Calculated properties

When rhombohedral Nd2Ir3Pt (R-3m, no. 166) is calculated with HSE06 (remark: doubtful: it includes the strain energy of another functional's geometry), the energy of mixing from NdPt2 and NdIr2 in the Fd-3m structure is -375.8 meV/atom.
When monoclinic AgCdInSe3 (Cm, no. 8) is calculated with PBEsol, the lowest optical phonon at the zone centre (negative if imaginary) is 28.20 cm⁻¹, the mean lattice thermal conductivity at 300 K is 1.817 W/(m K) and the mean lattice thermal conductivity at 300 K with a single isotope of each element is 1.826 W/(m K).
When trigonal SnGe4Pb (P3m1, no. 156) is calculated with r2SCAN (remark: metallic, and in good metals electrons carry most of the heat; the lattice part leaves out scattering by electrons, so may be too high), the lowest optical phonon at the zone centre (negative if imaginary) is 35.39 cm⁻¹, the mean lattice thermal conductivity at 300 K is 13.81 W/(m K), the lattice thermal conductivity across the c axis at 300 K is 15.16 W/(m K), the lattice thermal conductivity along the c axis at 300 K is 11.11 W/(m K) and the mean lattice thermal conductivity at 300 K with a single isotope of each element is 14.60 W/(m K).
We ran evGW0@r²SCAN on orthorhombic ordered Ga0.6Al0.4As0.2Sb0.8 (Imm2, no. 44) (uniaxial [010] strain of -1.5%) and found that its calculated band gap is 1.2 eV.
We ran SevenNet-l3i5 (machine-learned potential) on orthorhombic Cu2GeS2Te (Imm2, no. 44) (uniaxial [010] strain of +1%) and found that its energy relative to the unstrained cell is 0.429 meV/atom and its uniaxial stress, positive in tension is 0.642 GPa.
When orthorhombic Ga2Al2N3P (Pmm2, no. 25) is calculated with PET-OMAD-S (machine-learned potential), the elastic Debye temperature is 579.8 K.
We ran PET-MAD-S 1.6 (machine-learned potential) on monoclinic Pd3PtSn4 (Pm, no. 6) and found that its volume is 20 Å³/atom.
When trigonal TiSi2C3 (P3m1, no. 156) is calculated with PET-OMAD-S+D3(BJ) (machine-learned potential), the energy of formation is -0.1 eV/atom.